{"compound": "wurtzite AlN", "system": "silicon at the aluminum position paired with titanium at the aluminum position, charge +1, spin 1/2, about C1 symmetry, nucleus: Al with 4 N at 1.86 to 1.95 Å, 3.15 Å from the atom with the most spin", "method": "DD-PBE0 on HSE06 geometries", "²⁷Al CQ [MHz]": 4.85, "net spin within the atom's Voronoi cell [electrons]": 0.003}
{"compound": "α-Al2O3", "space_group": "R-3c", "system": "Y on Al's site next to a vacancy of Al, charge 0, spin 1/2, about C1 symmetry, nucleus: Al with 6 O at 1.86 to 1.94 Å, 1.89 Å from the atom with the most spin", "method": "DD-PBE0 on HSE06 geometries", "remark": "a lower, rearranged state exists", "²⁷Al CQ [MHz]": -3.82, "net spin within the atom's Voronoi cell [electrons]": -0.005}